First-principles data

| Compound | Case | Theory | Remark | Electric field in the film perpendicular to the interfaces (positive in the polarisation direction) [MV/cm] |
|---|---|---|---|---|
| zero-bias MIM junction of FE Hf0.5Zr0.5O2(001) (Pca2_1) with Mo(110) on both sides | 8 cation planes thick, ordered alloy, bcc Mo strained to fit the film, single domain, polarization counted from cubic fluorite, with Ge in place of all the outermost cations at its top interface, polarized toward the top interface | RPBE on r2SCAN+rVV10 geometries | not checked against measurements; an interface reacted | -2.4 |